DFT results

Formula & System & Method & Remark & TS bond length of the new H-F bond [Å] & TS bond length of the new W-Si bond [Å] & TS bond length of the scissile Si-H bond [Å] & TS bond length of the scissile W-F bond [Å] \\
\hline
4H-SiC(0001), with one H on each top Si atom & reaction Si-H* + WF6 → Si-WF5* + HF (ligand exchange on a hydrogen-ended surface), 0.98 nm² cell & r²SCAN+rVV10 & on the hexagonally stacked one of this polytype's two terraces & 1.01 & 3.35 & 2.22 & 2.18 \\